Computed values

Task: estimate the r2SCAN+rVV10 result for a vacuum-separated HfO2 (101) slab containing 12 cation planes and constructed from the non-centrosymmetric orthorhombic structure (space group Pca2_1) (c as the polar axis, unpassivated) (remark: this method missed its lab check; it may have no barrier to the lower form; only metastable).
Answer: change from the bulk in the spacing between cation layers 1 and 2 (counted from the polarization's positive face) -25.1 %, change from the bulk in the spacing between cation layers 2 and 3 (counted from the polarization's positive face) 11.7 %, change from the bulk in the spacing between cation layers 3 and 4 (counted from the polarization's positive face) -3.0 %, change from the bulk in the spacing between cation layers 4 and 5 (counted from the polarization's positive face) 1.8 %, change from the bulk in the spacing between cation layers 5 and 6 (counted from the polarization's positive face) 1.0 % and change from the bulk in the spacing between cation layers 6 and 7 (counted from the polarization's positive face) 1.4 %

Q: What does rev-vdW-DF2//r2SCAN+rVV10 give for ethanol adsorbed on clean Pt(111) surface (lateral cell area: 1.07 nm²) (remark: this method missed its lab check on desorption; its electronic state is in doubt)?
A: The molecular adsorption energy (negative if bound) is -0.64 eV.

Task: estimate the RPBE//r2SCAN+rVV10 result for the reaction SiH3CH3(g) → SiH2CH3* + H* (dissociative adsorption; SiH2CH3 goes to the Ge atom and H to the Si atom) at two bonded surface atoms (bare Si and bare Ge) on Si(110) surface with its remaining dangling bonds terminated by H (1.25 nm² slab cell) (remark: r2SCAN+rVV10 missed its lab check on barriers).
Answer: activation barrier (from the adsorbed state) 0.48 eV, transition-state energy (relative to the separated reactants) 0.63 eV, reverse barrier 1.88 eV and overall barrier (largest rise from any state to a later one) 0.63 eV

Q: What does r2SCAN+rVV10//rev-vdW-DF2 give for the dissociation of adsorbed RuHCl3 into adsorbed RuCl3 and H on Ru(0001) (remark: this method puts whole depositions too far uphill)?
A: The reaction energy (each species adsorbed separately) is 0.30 eV.

Q: What does HSE06-D3//r2SCAN+rVV10 give for AlMe3 adsorbed on 4H-SiC(0001), with one H on each top Si atom (intact molecule, surface coverage 1.02 nm^-2) (remark: not checked against measurements; counts from the monomer, though the vapour can be largely dimers)?
A: The adsorption energy (negative if bound) is -0.52 eV.

Q: What does LAK on r2SCAN geometries give for an O atom (bonded to 1 In and 2 Ga; 2.75 Å from the defect) at an O vacancy holding one H (charge -1; as H on metal; the missing O was bonded to 1 In, 1 Ga and 1 Zn; nearest metals In at 1.6 Å, Ga at 1.7 Å, Zn at 2.5 Å, Zn at 2.7 Å and Ga at 3.7 Å) in amorphous InGaZnO4 (remark: such values missed their lab check; a learned potential made the glass; metals trap two of the electrons, and in HSE06 such forms are almost never as stable as charge +1)?
A: The quadrupole coupling C_Q of ¹⁷O is 4.52 MHz.

Q: What does r2SCAN meta-GGA give for an In atom (neighbours O at 2.07, 2.07, 2.12, 2.16 and 2.23 Å; nearest metal In at 3.07 Å; 2.5 Å from the defect) at an O vacancy (charge +2; the missing O was bonded to 2 In, 1 Ga and 1 Zn; nearest metals Zn at 2.1 Å, In at 2.5 Å, In at 2.5 Å, Ga at 2.7 Å and In at 3.5 Å) in non-crystalline In–Ga–Zn oxide with [In]:[Ga]:[Zn] = 3:1:1 (remark: not checked against measurements; a learned potential made the glass; includes a lasting rearrangement of the glass; without the cell's charged background, about 0.2 eV higher per unit of positive charge; with the core hole its sign may differ)?
A: The initial-state In 1s binding-energy shift (relative to its element's mean in the defect-free film) is 0.08 eV and the initial-state In 1s binding-energy shift (relative to the same atom without the defect) is 0.44 eV.

Task: estimate the rev-vdW-DF2 on r2SCAN+rVV10 geometries result for the reaction P-O + HF → P-F + H-O of one molecule with one P-O bond in phosphosilicate glass (PSG) with P:Si = 1:8 (Si32P4O74 model) (one representative 1.55 Å P–O bond in a 147° P–O–Si linkage, with 4 O ligands on the attacked P and 1 P and 1 Si on the leaving O) (remark: not checked against measurements; the glass is a bond-switching model).
Answer: energy of the molecule beside the bond before it reacts (relative to the free gas and the empty glass) -0.50 eV

Task: estimate the PBE0-D3(BJ)/SMD//B3LYP-D4 result for wet-chemical Si-Si bond oxidation by aqueous peracetic acid in a SiH(SiH3)(OH)-SiH3 cluster representing silicon (3 additional explicit water molecules, 1 M etchant, stepwise oxidation) (remark: this method missed its lab check; the change with temperature is unreliable).
Answer: log10 of the Eyring rate per bond in s⁻¹ (80 °C, 1 mol/L of etchant) 0.1

Q: What does ωB97M-V//ωB97X-D3(BJ) give for gaseous Pt(CO)2(CNMe) (name: dicarbonyl(methyl isocyanide)platinum)?
A: The Pt 5d share of the orbital emptied by vertical ionization is 53 %, the C 2s share of the orbital emptied by vertical ionization is 14 %, the C 2p share of the orbital emptied by vertical ionization is 13 %, the N 2p share of the orbital emptied by vertical ionization is 8 %, the O 2p share of the orbital emptied by vertical ionization is 6 % and the share of the orbital emptied by vertical ionization that lies outside the free atoms' occupied shells is 5 %.

Q: What does r2SCAN+rVV10 give for the reaction In (adatom) + Si (top layer) → In (top layer) + Si (adatom) (incorporation of an adatom) on clean strained-Si (001) surface (2×1, −3.0% in-plane strain) (2.22 nm² slab cell)?
A: The mean length of the In atom's bonds to the host (in the top layer) is 2.58 Å.

Task: estimate the GGA-PBEsol result for randomly distributed Al_Mo substitutional defects in cubic molybdenum (Im-3m) (12.0 defects per 100 lattice sites).
Answer: density of states at the Fermi level 0.59 states/(eV atom)